DFT results

1. YMgAl (P-62m), r2SCAN structure: HSE06 + Boltzmann transport with a constant relaxation time (remark: the same calculation in r2SCAN missed its lab check on Hall coefficients for a constant mean free path; the mean Hall coefficient's sign depends on the scattering that is assumed; so anisotropic that a polycrystal's value can lie far from the mean) ordinary Hall coefficient R0 at 295 K in a weak field parallel to a (negative for electron-like carriers) -13.2 ×10⁻¹⁰ m³/C, initial slope dρ_H/dB of the ordinary Hall resistivity at 295 K for B ∥ c (negative if electron-like) 73.7 ×10⁻¹⁰ m³/C, directional mean of the ordinary Hall coefficient for ωcτ ≪ 1 at 295 K (RH < 0 for electrons) 15.7 ×10⁻¹⁰ m³/C
2. NiAs-type BiRh (No. 194), after r2SCAN structural relaxation: PBEsol + Boltzmann transport with a constant relaxation time (remark: the same calculation in r2SCAN missed its lab check on Hall coefficients for a constant mean free path; the lattice has imaginary phonons at 295 K in one or more functionals; the mean Hall coefficient's sign depends on the scattering that is assumed) ordinary Hall coefficient R0 at 295 K in a weak field parallel to a (negative for electron-like carriers) 0.392 ×10⁻¹⁰ m³/C, initial slope dρ_H/dB of the ordinary Hall resistivity at 295 K for B ∥ c (negative if electron-like) 1.09 ×10⁻¹⁰ m³/C, directional mean of the ordinary Hall coefficient for ωcτ ≪ 1 at 295 K (RH < 0 for electrons) 0.623 ×10⁻¹⁰ m³/C
3. L1₁-ordered CuPt, after r2SCAN structural relaxation: HSE06 + Boltzmann transport with a constant relaxation time (remark: the same calculation in r2SCAN missed its lab check on Hall coefficients for a constant mean free path; the mean Hall coefficient's sign depends on the scattering that is assumed; so anisotropic that a polycrystal's value can lie far from the mean) ordinary Hall coefficient R0 at 295 K in a weak field parallel to a (negative for electron-like carriers) 0.082 ×10⁻¹⁰ m³/C, initial slope dρ_H/dB of the ordinary Hall resistivity at 295 K for B ∥ c (negative if electron-like) 1.42 ×10⁻¹⁰ m³/C, directional mean of the ordinary Hall coefficient for ωcτ ≪ 1 at 295 K (RH < 0 for electrons) 0.528 ×10⁻¹⁰ m³/C
4. GaSnSr (No. 194), after r2SCAN structural relaxation: PBEsol + Boltzmann transport with a constant mean free path (remark: the same calculation in r2SCAN missed its lab check; so anisotropic that a polycrystal's value can lie far from the mean) ordinary Hall coefficient R0 at 295 K in a weak field parallel to a (negative for electron-like carriers) -18.4 ×10⁻¹⁰ m³/C, initial slope dρ_H/dB of the ordinary Hall resistivity at 295 K for B ∥ c (negative if electron-like) -33.4 ×10⁻¹⁰ m³/C, directional mean of the ordinary Hall coefficient for ωcτ ≪ 1 at 295 K (RH < 0 for electrons) -23.4 ×10⁻¹⁰ m³/C
5. full-Heusler InNi2Ti, after r2SCAN structural relaxation: r2SCAN + spin-orbit coupling + Boltzmann transport with a constant relaxation time (remark: the same calculation in r2SCAN missed its lab check on Hall coefficients for a constant mean free path; the lattice has imaginary phonons at 295 K in one or more functionals; the mean Hall coefficient's sign depends on the scattering that is assumed) ordinary RH at 295 K (low-field limit, negative if electron-like) 0.412 ×10⁻¹⁰ m³/C
6. Ga5Mg2 (No. 139), after r2SCAN structural relaxation: r2SCAN + spin-orbit coupling + Boltzmann transport with a constant mean free path (remark: the same calculation in r2SCAN missed its lab check; a component's sign depends on the scattering that is assumed) ordinary Hall coefficient R0 at 295 K in a weak field parallel to a (negative for electron-like carriers) 4.72 ×10⁻¹⁰ m³/C, initial slope dρ_H/dB of the ordinary Hall resistivity at 295 K for B ∥ c (negative if electron-like) -0.448 ×10⁻¹⁰ m³/C, directional mean of the ordinary Hall coefficient for ωcτ ≪ 1 at 295 K (RH < 0 for electrons) 3.00 ×10⁻¹⁰ m³/C
7. D022 Al3Ta, after r2SCAN structural relaxation: r2SCAN + spin-orbit coupling + Boltzmann transport with a constant relaxation time (remark: the same calculation in r2SCAN missed its lab check on Hall coefficients for a constant mean free path; the mean Hall coefficient's sign depends on the scattering that is assumed) ordinary Hall coefficient R0 at 295 K in a weak field parallel to a (negative for electron-like carriers) -71.1 ×10⁻¹⁰ m³/C, initial slope dρ_H/dB of the ordinary Hall resistivity at 295 K for B ∥ c (negative if electron-like) 75.3 ×10⁻¹⁰ m³/C, directional mean of the ordinary Hall coefficient for ωcτ ≪ 1 at 295 K (RH < 0 for electrons) -22.3 ×10⁻¹⁰ m³/C
8. Ir5La (No. 191), after r2SCAN structural relaxation: LAK + Boltzmann transport with a constant relaxation time (remark: the same calculation in r2SCAN missed its lab check on Hall coefficients for a constant mean free path) ordinary Hall coefficient R0 at 295 K in a weak field parallel to a (negative for electron-like carriers) 2.04 ×10⁻¹⁰ m³/C, initial slope dρ_H/dB of the ordinary Hall resistivity at 295 K for B ∥ c (negative if electron-like) 3.45 ×10⁻¹⁰ m³/C, directional mean of the ordinary Hall coefficient for ωcτ ≪ 1 at 295 K (RH < 0 for electrons) 2.51 ×10⁻¹⁰ m³/C
9. B2Rh5Sc3 (No. 127), after r2SCAN structural relaxation: HSE06 + Boltzmann transport with a constant mean free path (remark: the same calculation in r2SCAN missed its lab check; so anisotropic that a polycrystal's value can lie far from the mean) ordinary Hall coefficient R0 at 295 K in a weak field parallel to a (negative for electron-like carriers) 7.81 ×10⁻¹⁰ m³/C, initial slope dρ_H/dB of the ordinary Hall resistivity at 295 K for B ∥ c (negative if electron-like) 17.4 ×10⁻¹⁰ m³/C, directional mean of the ordinary Hall coefficient for ωcτ ≪ 1 at 295 K (RH < 0 for electrons) 11.0 ×10⁻¹⁰ m³/C
10. MnP-type GePd, relaxed using the r2SCAN functional, b the shortest axis and c the longest: r2SCAN + spin-orbit coupling + Boltzmann transport with a constant mean free path (remark: the same calculation in r2SCAN missed its lab check; a component's sign depends on the scattering that is assumed) ordinary Hall coefficient R0 at 295 K in a weak field parallel to a (negative for electron-like carriers) -0.409 ×10⁻¹⁰ m³/C, ordinary RH (B ∥ b, B → 0, 295 K) -3.10 ×10⁻¹⁰ m³/C, initial slope dρ_H/dB of the ordinary Hall resistivity at 295 K for B ∥ c (negative if electron-like) -0.033 ×10⁻¹⁰ m³/C, directional mean of the ordinary Hall coefficient for ωcτ ≪ 1 at 295 K (RH < 0 for electrons) -1.18 ×10⁻¹⁰ m³/C
11. C3Lu2Mo2 (No. 12), structure optimized with r2SCAN, axes chosen so that a > c > b: PBEsol + Boltzmann transport with a constant mean free path (remark: the same calculation in r2SCAN missed its lab check; the mean Hall coefficient's sign depends on the scattering that is assumed; so anisotropic that a polycrystal's value can lie far from the mean) directional mean of the ordinary Hall coefficient for ωcτ ≪ 1 at 295 K (RH < 0 for electrons) 0.828 ×10⁻¹⁰ m³/C
12. AlB2-type B2Y, after r2SCAN structural relaxation: HSE06 + Boltzmann transport with a constant mean free path (remark: the same calculation in r2SCAN missed its lab check; the mean Hall coefficient's sign depends on the scattering that is assumed) ordinary Hall coefficient R0 at 295 K in a weak field parallel to a (negative for electron-like carriers) 0.756 ×10⁻¹⁰ m³/C, initial slope dρ_H/dB of the ordinary Hall resistivity at 295 K for B ∥ c (negative if electron-like) -1.20 ×10⁻¹⁰ m³/C, directional mean of the ordinary Hall coefficient for ωcτ ≪ 1 at 295 K (RH < 0 for electrons) 0.106 ×10⁻¹⁰ m³/C
13. RhSiY (No. 62), relaxed using the r2SCAN functional, b the shortest axis and c the longest: r2SCAN + spin-orbit coupling + Boltzmann transport with a constant mean free path (remark: the same calculation in r2SCAN missed its lab check) ordinary Hall coefficient R0 at 295 K in a weak field parallel to a (negative for electron-like carriers) 2.48 ×10⁻¹⁰ m³/C, ordinary RH (B ∥ b, B → 0, 295 K) 2.38 ×10⁻¹⁰ m³/C, initial slope dρ_H/dB of the ordinary Hall resistivity at 295 K for B ∥ c (negative if electron-like) -3.71 ×10⁻¹⁰ m³/C, directional mean of the ordinary Hall coefficient for ωcτ ≪ 1 at 295 K (RH < 0 for electrons) 0.382 ×10⁻¹⁰ m³/C
14. PdSiZr (No. 62), relaxed using the r2SCAN functional, b the shortest axis and c the longest: PBEsol + Boltzmann transport with a constant relaxation time (remark: the same calculation in r2SCAN missed its lab check on Hall coefficients for a constant mean free path) ordinary Hall coefficient R0 at 295 K in a weak field parallel to a (negative for electron-like carriers) -187 ×10⁻¹⁰ m³/C, ordinary RH (B ∥ b, B → 0, 295 K) 56.4 ×10⁻¹⁰ m³/C, initial slope dρ_H/dB of the ordinary Hall resistivity at 295 K for B ∥ c (negative if electron-like) 13.4 ×10⁻¹⁰ m³/C, directional mean of the ordinary Hall coefficient for ωcτ ≪ 1 at 295 K (RH < 0 for electrons) -39.0 ×10⁻¹⁰ m³/C
15. AlB2 (No. 191), after r2SCAN structural relaxation: HSE06 + Boltzmann transport with a constant mean free path (remark: the same calculation in r2SCAN missed its lab check) ordinary Hall coefficient R0 at 295 K in a weak field parallel to a (negative for electron-like carriers) -1.93 ×10⁻¹⁰ m³/C, initial slope dρ_H/dB of the ordinary Hall resistivity at 295 K for B ∥ c (negative if electron-like) -0.105 ×10⁻¹⁰ m³/C, directional mean of the ordinary Hall coefficient for ωcτ ≪ 1 at 295 K (RH < 0 for electrons) -1.32 ×10⁻¹⁰ m³/C
16. LuPd2Sn (No. 225), after r2SCAN structural relaxation: r2SCAN + spin-orbit coupling + Boltzmann transport with a constant mean free path (remark: the same calculation in r2SCAN missed its lab check) ordinary RH at 295 K (low-field limit, negative if electron-like) 3.45 ×10⁻¹⁰ m³/C
17. RbCu4Se3 (P4/mmm), r2SCAN structure: r2SCAN + spin-orbit coupling + Boltzmann transport with a constant mean free path (remark: the same calculation in r2SCAN missed its lab check; so anisotropic that a polycrystal's value can lie far from the mean) ordinary Hall coefficient R0 at 295 K in a weak field parallel to a (negative for electron-like carriers) 14.5 ×10⁻¹⁰ m³/C, initial slope dρ_H/dB of the ordinary Hall resistivity at 295 K for B ∥ c (negative if electron-like) 7.44 ×10⁻¹⁰ m³/C, directional mean of the ordinary Hall coefficient for ωcτ ≪ 1 at 295 K (RH < 0 for electrons) 12.1 ×10⁻¹⁰ m³/C
18. Lu5Sn3 (P63/mcm), r2SCAN structure: PBEsol + Boltzmann transport with a constant relaxation time (remark: the same calculation in r2SCAN missed its lab check on Hall coefficients for a constant mean free path; may not be converged) ordinary Hall coefficient R0 at 295 K in a weak field parallel to a (negative for electron-like carriers) -22.6 ×10⁻¹⁰ m³/C, initial slope dρ_H/dB of the ordinary Hall resistivity at 295 K for B ∥ c (negative if electron-like) -17.6 ×10⁻¹⁰ m³/C, directional mean of the ordinary Hall coefficient for ωcτ ≪ 1 at 295 K (RH < 0 for electrons) -20.9 ×10⁻¹⁰ m³/C
19. monoclinic Ni3Ta, structure optimized with r2SCAN, axes chosen so that c > b > a: r2SCAN + spin-orbit coupling + Boltzmann transport with a constant relaxation time (remark: the same calculation in r2SCAN missed its lab check on Hall coefficients for a constant mean free path; the mean Hall coefficient's sign depends on the scattering that is assumed; so anisotropic that a polycrystal's value can lie far from the mean) directional mean of the ordinary Hall coefficient for ωcτ ≪ 1 at 295 K (RH < 0 for electrons) 2.65 ×10⁻¹⁰ m³/C
20. GeRhSc (No. 62), relaxed using the r2SCAN functional, b the shortest axis and c the longest: r2SCAN + Boltzmann transport with a constant mean free path (remark: this method missed its lab check; the mean Hall coefficient's sign depends on the scattering that is assumed; the bands' parts of the mean Hall coefficient nearly cancel, so unequal scattering could change even its sign) ordinary Hall coefficient R0 at 295 K in a weak field parallel to a (negative for electron-like carriers) 4.09 ×10⁻¹⁰ m³/C, ordinary RH (B ∥ b, B → 0, 295 K) 2.40 ×10⁻¹⁰ m³/C, initial slope dρ_H/dB of the ordinary Hall resistivity at 295 K for B ∥ c (negative if electron-like) -6.82 ×10⁻¹⁰ m³/C, directional mean of the ordinary Hall coefficient for ωcτ ≪ 1 at 295 K (RH < 0 for electrons) -0.110 ×10⁻¹⁰ m³/C
21. rock-salt SbSc, after r2SCAN structural relaxation: HSE06 + Boltzmann transport with a constant mean free path (remark: the same calculation in r2SCAN missed its lab check; without dispersion, so weakly bound layers or chains may lie too far apart; the mean Hall coefficient's sign depends on the scattering that is assumed) ordinary RH at 295 K (low-field limit, negative if electron-like) -6.53 ×10⁻¹⁰ m³/C
22. 1T'-TaTe2 (No. 12), structure optimized with r2SCAN, axes chosen so that a > c > b: r2SCAN + spin-orbit coupling + Boltzmann transport with a constant relaxation time (remark: the same calculation in r2SCAN missed its lab check on Hall coefficients for a constant mean free path; without dispersion, so weakly bound layers or chains may lie too far apart; so anisotropic that a polycrystal's value can lie far from the mean) directional mean of the ordinary Hall coefficient for ωcτ ≪ 1 at 295 K (RH < 0 for electrons) 6.03 ×10⁻¹⁰ m³/C
23. Zr7P4 (C2/m), r2SCAN structure, axes b < c < a: PBEsol + Boltzmann transport with a constant mean free path (remark: the same calculation in r2SCAN missed its lab check; the mean Hall coefficient's sign depends on the scattering that is assumed; so anisotropic that a polycrystal's value can lie far from the mean) directional mean of the ordinary Hall coefficient for ωcτ ≪ 1 at 295 K (RH < 0 for electrons) -1.51 ×10⁻¹⁰ m³/C
24. CaCoSi (No. 129), after r2SCAN structural relaxation: LAK + Boltzmann transport with a constant relaxation time (remark: the same calculation in r2SCAN missed its lab check on Hall coefficients for a constant mean free path; without dispersion, so weakly bound layers or chains may lie too far apart) ordinary Hall coefficient R0 at 295 K in a weak field parallel to a (negative for electron-like carriers) 2.55 ×10⁻¹⁰ m³/C, initial slope dρ_H/dB of the ordinary Hall resistivity at 295 K for B ∥ c (negative if electron-like) 2.59 ×10⁻¹⁰ m³/C, directional mean of the ordinary Hall coefficient for ωcτ ≪ 1 at 295 K (RH < 0 for electrons) 2.56 ×10⁻¹⁰ m³/C